Computed values

r²SCAN+rVV10 predicts that an unsupported 5-cation-layer (111) slab cleaved from ferroelectric o-Hf0.5Zr0.5O2 (Pca21) (polar axis c, Hf and Zr in alternate planes, with 4 H2O taken up on each face and 1 × (H⁺ taken off on the positive face and H⁺ added on the negative face) per 45 Å² cell) (remark: not checked against measurements; some molecules are loosely bound and turn easily; sensitive to the arrangement of H; the k-mesh can miss a band edge) has an electron affinity E_vac − EC on the side with positive bound polarization charge of 1.74 eV.